First-principles data

[r2SCAN+rVV10//rev-vdW-DF2] RhCl(CO)₂* + Al* → Rh(CO)₂* + AlCl* on Rh(211) (5.6 Al/nm² precoverage), 1.07 nm² cell (remark: the same calculation in rev-vdW-DF2 missed its lab check on clean surfaces' barriers; a ligand is bound by another atom than usual; an adsorbed state may be short-lived; it may split as it lands; the slab's lower magnetic state isn't used): barrier height from the separately adsorbed reactants = 0.31 eV
[DD-PBE0 on HSE06 geometries] rutile GeO₂, substitutional Mo on the Ge site, charge 0, spin 1, about D2h symmetry, nucleus: Mo with 6 O at 1.97 to 1.99 Å, part of the defect and with the most spin (remark: not checked against measurements): ⁹⁵Mo quadrupolar coupling constant CQ = 10.4 MHz
[r2SCAN] alpha-Al₂O₃, substitutional Ni on the Al site, net spin 2 μB at charge -1 and 1 μB at charge -2: ΔQ (-1/-2) = 2.62 amu^½ Å, maximum atomic displacement between charge states -1 and -2 = 0.29 angstrom
[LAK on r2SCAN geometries] amorphous Ga-Zn-O with Ga:Zn = 1:5, Zn atom (bonded to 4 O; 3.91 Å from the defect) at an O vacancy holding one H (charge +1; as H on metal; the missing O was bonded to 4 Zn; nearest metals Zn at 1.6 Å, Zn at 2.0 Å, Zn at 2.1 Å, Zn at 2.9 Å and Zn at 3.5 Å) (remark: such values missed their lab check; a learned potential made the glass; the sign means little, as η is near 1): zinc-67 quadrupolar coupling C_Q = -20.6 MHz